DFT results

According to r²SCAN, Ti3MoN2 (Imm2) (remark: doubtful: it includes the strain energy of another functional's geometry) has an E_f of -1.18 eV/atom.

According to LDA, Ta4FeTe4Se4 (F-43m) (remark: not the ground state; doubtful: it includes the strain energy of another functional's geometry) has an E_f of -0.38 eV/atom.

At the rev-vdW-DF2 level, Ge2Si5C5 (P3m1) shows an E_f of 0.82 eV/atom.

At the PBEsol level, half-Heusler hafnium nickel tin shows an E_f of -0.70 eV/atom.

According to PBEsol, ordered Mg0.5Cd0.5HfO3 (Pmn2_1) has an E_f of -2.92 eV/atom.

At the PBE+U level, La2Tl2V3O10 (I4/mmm) shows an E_f of -2.68 eV/atom.

At the r²SCAN level, PtCu2NiSi4 (Pm) shows an E_f of -0.21 eV/atom.

According to r²SCAN, ordered Hg0.5Zn0.5S0.5Te0.5 (R3m) has an E_f of -0.36 eV/atom.